Q: What does PBE+D3(BJ) give for Ga8Te2Se5S in Pm?
A: The length of lattice vector a is 6.616 angstrom, the lattice constant b is 3.834 angstrom, the cell length c is 16.18 angstrom, the crystal density is 5.016 g/cc, the mean NN distance is 2.469 angstrom and the conventional unit-cell parameter β is 90.48 °.